According to PET-OMat-S (machine-learned potential), L12 titanium trialuminide (Pm3̄m, No. 221) has an E_form of -0.4 eV/atom. When TiAl3 (I4/mmm) is measured, the formation enthalpy is -34 kcal/mol.

According to rVV10, a sheet of InSbSTe2 (Pm) (1 layer) has an E_form of -0.2 eV/atom.

At the HSE level, Pd₄CuAl₃ (P4/mmm, No. 123) (remark: doubtful: it includes the strain energy of another functional's geometry) shows an E_form of -0.9 eV/atom.

At the r²SCAN+rVV10 level, LaCu₂InO₄ (P3̄m1, No. 164) shows an E_form of -1.8 eV/atom.

According to HSE, YSc5Ga6O18 (P3) has an E_form of -2.9 eV/atom.

According to DFT-LDA, BaCaRuAlO₆ (F4̄3m, No. 216) (remark: not the ground state; doubtful) has an E_form of -2.6 eV/atom.

At the r²SCAN+SOC level, RuN₂ (ruthenium dinitride) (Pnnm, No. 58) shows an E_form of 0.3 eV/atom.

According to r²SCAN, SnPo (F4̄3m, No. 216) has an E_form of 0.1 eV/atom.